| compound | symmetry | case | method | remark | result |
|---|---|---|---|---|---|
| In2AlSb3 | P3m1 | -1% uniaxial strain along [11-20] | DFT (LDA) | - | energy relative to the unstrained cell 0.814 meV/atom; uniaxial stress, positive in tension -0.695 GPa |
| monoclinic zirconium(IV) oxide | P21/c, #14 | -1.2% uniaxial strain parallel to [100] | DFT-PBEsol | - | energy relative to the unstrained cell 1.115 meV/atom; uniaxial stress, positive in tension -2.306 GPa |
| KCsTeCl6 | F-43m, #216 | (111) biaxial strain, ε = +3% | PET-MAD-S 1.6 (machine-learned potential) | - | energy relative to the unstrained cell 3.830 meV/atom; mean in-plane stress, positive in tension 0.604 GPa |
| InAlN2 | P3m1 | +0.5% uniaxial strain along [0001] | DFT-PBEsol | - | energy relative to the unstrained cell 0.272 meV/atom; uniaxial stress, positive in tension 1.420 GPa |
| CoAg2Al3 | P3m1 | -3% uniaxial strain along [1-100], other dimensions held | EAM (force field) | doubtful: it relaxed to a cell whose proportions differ from the given one's by over 8% | energy relative to the unstrained cell 8.362 meV/atom; uniaxial stress, positive in tension -5.800 GPa |
| ordered Cd0.75Hg0.25S | P3m1, #156 | -1% uniaxial strain parallel to [11-20] | Stillinger-Weber (force field) | - | energy relative to the unstrained cell 0.748 meV/atom; uniaxial stress, positive in tension -0.967 GPa |
| CsRb5Au2Ge8 | Pmm2 | -1.6% biaxial strain in the (001) plane | SevenNet-l3i5+D3(BJ) (machine-learned potential) | - | energy relative to the unstrained cell 1.331 meV/atom; mean in-plane stress, positive in tension -0.430 GPa |
| Si5C3Ge2 | Imm2 | +3% uniaxial strain along [001] | PET-MAD-S 1.6 (machine-learned potential) | - | energy relative to the unstrained cell 7.574 meV/atom; uniaxial stress, positive in tension 6.123 GPa |
| PtTiZr2Si4 | Pm, #6 | (100) biaxial strain, ε = +2% | CHGNet 0.3.0 (machine-learned potential) | - | energy relative to the unstrained cell 3.629 meV/atom; mean in-plane stress, positive in tension 1.785 GPa |
| WTi2SnS8 | C2/m | -2% uniaxial strain along [001] | PET-MAD-S 1.6 (machine-learned potential) | - | energy relative to the unstrained cell 2.060 meV/atom; uniaxial stress, positive in tension -1.662 GPa |
| alpha-LiH2N | - | (110) biaxial strain, ε∥ = -4.5%, ε⊥ = 0 | PET-MAD-S 1.6 (machine-learned potential) | - | energy relative to the unstrained cell 7.927 meV/atom; mean in-plane stress, positive in tension -4.043 GPa |
| SnSi2Ge3 | Imm2, #44 | (001) biaxial strain, ε = +2.4% | GFN1-xTB (tight binding) | - | energy relative to the unstrained cell 8.560 meV/atom; mean in-plane stress, positive in tension 2.279 GPa |
| nickel tungsten oxide (NiWO4) | P2/c, #13 | (001) biaxial strain, ε = -0.75% | PET-OMat-S (machine-learned potential) | - | energy relative to the unstrained cell 1.054 meV/atom; mean in-plane stress, positive in tension -2.047 GPa |
| ordered In0.75Ga0.25N | P63mc, #186 | (10-10) biaxial strain, ε = -1% | GFN1-xTB (tight binding) | - | energy relative to the unstrained cell 1.440 meV/atom; mean in-plane stress, positive in tension -1.452 GPa |
| W3TiC2N2 | P3m1, #156 | uniaxially strained by +1.6% along [1-100], zero transverse strain | PET-OMAD-S (machine-learned potential) | - | energy relative to the unstrained cell 4.537 meV/atom; uniaxial stress, positive in tension 8.822 GPa |
| ScInY2O6 | R3 | -2% biaxial strain in the (10-10) plane | DFT-PBEsol | - | energy relative to the unstrained cell 7.583 meV/atom; mean in-plane stress, positive in tension -4.440 GPa |
| parascandolaite (potassium trifluoromagnesate) | - | (001) biaxial strain, ε = +3% | PET-OMAD-S (machine-learned potential) | - | energy relative to the unstrained cell 10.01 meV/atom; mean in-plane stress, positive in tension 3.950 GPa |
| barium metatitanate (BaTiO3) | Amm2, #38 | (001) biaxial strain, ε = -3% | DFT-PBE | - | energy relative to the unstrained cell 25.02 meV/atom; mean in-plane stress, positive in tension -10.56 GPa |
| wurtzite cadmium monosulfide | P63mc, #186 | -1.2% uniaxial strain parallel to [0001] | Stillinger-Weber (force field) | - | energy relative to the unstrained cell 1.248 meV/atom; uniaxial stress, positive in tension -1.341 GPa |
| CsP4F13 | I-4 | -2.25% uniaxial strain along [001] | DFT-PBE | - | energy relative to the unstrained cell 0.424 meV/atom; uniaxial stress, positive in tension -0.161 GPa |
| chalcopyrite magnesium silicon diphosphide | I-42d, #122 | uniaxially strained by +1.6% along [001], zero transverse strain | MACE-MPA-0 (machine-learned potential) | - | energy relative to the unstrained cell 1.455 meV/atom; uniaxial stress, positive in tension 1.383 GPa |
| CuAu-ordered In0.5Ga0.5Sb | - | (001) biaxial strain, ε = -0.5% | DFT-PBE | - | energy relative to the unstrained cell 0.338 meV/atom; mean in-plane stress, positive in tension -0.321 GPa |
| Cu2MgSe2 | P-4m2, #115 | -0.5% uniaxial strain parallel to [100] | rSCAN | - | energy relative to the unstrained cell 0.119 meV/atom; uniaxial stress, positive in tension -0.341 GPa |
| Ti3CN2 | Immm, #71 | (001) biaxial strain, ε = -1.6% | GFN1-xTB (tight binding) | - | energy relative to the unstrained cell 6.500 meV/atom; mean in-plane stress, positive in tension -7.198 GPa |